DFT results

formula; space group; case; method; remark; result
In5Al2N3As4; R3m; P substituting for As (site 4 of 4), 25% P; r²SCAN; -; N(E) within ~0.4 eV of EF 0.056 states/eV per atom
BaZnSn2 (0 0 1); Cmcm; 7.1 Å film; r²SCAN; -; surface energy σ 0.62 J m-2
Sn2OFBr (1 1 0); Cmme; 10.3 Å film; GGA-PBEsol; -; E_vac − E_CBM 3.42 eV
Ba2CaFeO6 (1 1 0); Fm-3m; 5.8 Å film; HSE12s; -; theoretical band gap Eg 1.50 eV
Ba2SiO4; P21/m; (010) surface, 14.2 Å film; HSE12s; -; ionization energy 6.50 eV
cadmium tin phosphide chalcopyrite; -; substitutional Pb on the Cd site, 1 in 8; PET-OMAD-S (machine-learned potential); -; substitution energy E_sub 1.28 eV
ScAl5N6; P-4m2; neutral H interstitial, 48-atom cell, from the pure elements; vdW-DF3-opt2; -; E_form 1.68 eV
La2ZnPtO6; P21/c; (010) surface, 8.6 Å film; GGA-PBEsol; -; ionization energy 5.13 eV
Ba3NiO4; R-3c; substitutional Si on the O site (next to 1 Ni), 12.5% Si; r²SCAN; -; "total magnetization of the cell 4 μB; maximum site-projected spin moment 1.403 μB"
Mg2Ge2SbAs2P; C2; -; GGA-PBEsol; -; bulk modulus B0 56 GPa
LaGaAl3 (1 0 0); I4mm; 10.6 Å film; LDA; doubtful: it includes the strain energy of another functional's geometry; surface energy σ 1.11 J m-2
YAuSi (11-20); P63mc; 4.3 Å film; MVS; -; theoretical direct gap Eg,dir 0.719 eV